DFT results

According to mBJ, KLaSeTe (R3m, no. 160) has a hole effective mass (harmonic mean over directions) of 0.859 m₀.
According to DFT-PBEsol, strontium metatantalate (C2/m, no. 12) ([100], [010] shear strain component = +1.2%) has a strain-induced change in total energy of 0.301 meV per atom and a σ_shear of 0.552 GPa.
At the DFT (r2SCAN) level, Co3Fe2Pt (P4mm, no. 99) shows an average volume per atom of 12.1 Å³ per atom.
At the SG4 level, In2GaAsSb2 (P3m1) (-1.5% biaxial strain in the (0001) plane) shows a min. optical phonon freq. at Γ (imag. as negative) of 19.52 1/cm.
At the PET-OMAD-S (machine-learned potential) level, AsIn4N2P (I-4, no. 82) ((001) in-plane biaxial strain of -1.5%) shows a min. optical phonon freq. at Γ (imag. as negative) of 70.29 1/cm.
According to PBEsol+DMFT, wolframite-type nickel molybdate (-2.4% [100] uniaxial strain) (remark: not the ground state) has a largest long-lived d-shell local moment in the paramagnetic state of 1.831 μ_B and a maximum short-time (τ = 0) d-shell moment of 1.883 μ_B.
At the PET-OMAD-S (machine-learned potential) level, B2 ScRu (Pm-3m) shows an arithmetic mean of the Voigt and Reuss shear moduli of 48.81 GPa, a VRH Young's modulus of 131.3 GPa, an elastic stiffness c11 of 227.2 GPa, an elastic stiffness c12 of 98.07 GPa, an elastic stiffness c44 of 40.43 GPa and a Hill-averaged Poisson ratio of 0.345. Measurements on it find a Young's modulus of 155 GPa (B2).
At the DFT-PBEsol level, Al4AuCaGe2 (R-3m, no. 166) shows a bulk modulus of 73 GPa.
According to DFT-PBEsol, Si3Se4 (Pbam) (-0.8% uniaxial strain along [010]) has a min. optical phonon freq. at Γ (imag. as negative) of 47.18 1/cm.
At the DFT-PBEsol level, ScInN2 (Pmmn) (at 2 GPa) shows an average volume per atom of 11.8 Å³ per atom.
According to PET-OMat-S (machine-learned potential), CuGa2Pt (I-4m2, no. 119) has an elastic stiffness c44 of 31.32 GPa, a Hill-averaged Poisson ratio of 0.405, an aggregate compressional wave velocity V_P of 3.807 km s⁻¹, a transverse acoustic velocity v_T in polycrystalline form of 1.520 km s⁻¹ and an elastic-constant Debye temperature T_D of 209.9 K.
According to DFT (LDA), Cd4Br3Cl5 (Pm) has a m_e* of 0.27 m₀.
At the AM05 level, As2MgO6 (P-31m, no. 162) (-2.4% [11-20] uniaxial strain) shows an average volume per atom of 10.0 Å³ per atom.
At the DFT-PBEsol level, Cd2S2Se3Zn3 (R3m, no. 160) ((11-20) in-plane biaxial strain of -2%) shows an average volume per atom of 22.7 Å³ per atom.
At the MACE-MPA-0 (machine-learned potential) level, In2PtSc3 (P4/mmm, no. 123) shows an elastic stiffness c44 of 51.86 GPa, a Hill-averaged Poisson ratio of 0.319, an aggregate compressional wave velocity V_P of 3.882 km s⁻¹, a transverse acoustic velocity v_T in polycrystalline form of 2.003 km s⁻¹ and an elastic-constant Debye temperature T_D of 241.3 K.
At the hybrid DFT (HSE06) level, MnNiTaTi (F-43m, no. 216) shows a computed bandgap of 0.00 eV.
According to vdW-DF-cx+SOC, S2Te2VW (P3m1, no. 156) (in the NbWS2Te2 lattice) has a N(E) within ~0.2 eV of E_F of 0.372 states/eV per atom, a largest atomic spin magnetic moment of 0.683 μ_B and a max. abs. orbital moment on a single atom of 0.019 μ_B.
At the DFT (LDA) level, NbW3 (Fm-3m, no. 225) shows an elastic stiffness c44 of 118.7 GPa, a Hill-averaged Poisson ratio of 0.305, an aggregate compressional wave velocity V_P of 5.298 km s⁻¹, a transverse acoustic velocity v_T in polycrystalline form of 2.805 km s⁻¹ and an elastic-constant Debye temperature T_D of 372.9 K.
At the CAM-B3LYP level, LiPSr (P-6m2, no. 187) shows a computed bandgap of 4.11 eV.
According to DFT (r2SCAN), BaYB2O6 (R-3) has an a-axis length of 5.275 Å, a lattice parameter c of 17.86 Å, a density of 3.980 g cm⁻³ and a mean nearest-neighbour (NN) spacing of 1.594 Å.
At the DFT-PBEsol level, MgCdSc8Zr2 (I4/mmm) (remark: without LO-TO splitting) shows a highest phonon wavenumber at q = 0 (without LO–TO splitting) of 259 1/cm.
According to DFT-PBEsol, As3Au4Ba2Ca2P (Cm, no. 8) (P = 1 GPa) has an average volume per atom of 23.2 Å³ per atom.
At the DFT (r2SCAN) level, C4MoTa4 (I4/m, no. 87) shows an a-axis length of 6.939 Å, a lattice parameter c of 4.446 Å, a density of 13.46 g cm⁻³ and a mean nearest-neighbour (NN) spacing of 2.136 Å.
According to WC, Nb2Pt (I4/mcm, no. 140) has a N(E) within ~0.2 eV of E_F of 0.965 states/eV per atom.
At the DFT (r2SCAN) level, GaN4Sc2Y (R3m, no. 160) shows an average volume per atom of 11.7 Å³ per atom.
At the PET-OMat-S (machine-learned potential) level, MgNbTi2 (P4/mmm, no. 123) (remark: without LO-TO splitting) shows a highest phonon wavenumber at q = 0 (without LO–TO splitting) of 271 1/cm.
According to hybrid DFT (HSE06), Ag2BiBrCl5Na (P1, no. 1) (remark: doubtful: it includes the strain energy of another functional's geometry) has a ΔH_mix relative to NaAg2BiBr6 (R3) and NaAg2BiCl6 (R3) of 1.510 meV per atom.
According to DFT (r2SCAN), HfIr2Sc3 (Fmm2, no. 42) has a density of 9.630 g cm⁻³, a mean nearest-neighbour (NN) spacing of 2.751 Å, an a-axis length of 5.850 Å, a cell length b of 8.931 Å, a lattice parameter c of 9.212 Å and a mean bond length between the Ir site and its 10 nearest neighbours of 2.805 Å.
According to sX-LDA, BaMg2Sb2 (I4/mmm, no. 139) has a computed E_g (direct) of 0.923 eV.
At the DFT-PBEsol level, S3Te4Zn7 (Imm2, no. 44) (remark: doubtful) shows a static k value of 11.2.
According to HSE12s, anti-ThCr2Si2-type BiLa2O2 ([001], [100] shear strain component = +3.38%) has a min. optical phonon freq. at Γ (imag. as negative) of 55.31 1/cm.
At the DFT-PBEsol level, In5Sn (C2/m, no. 12) shows a computed bandgap of 0.00 eV.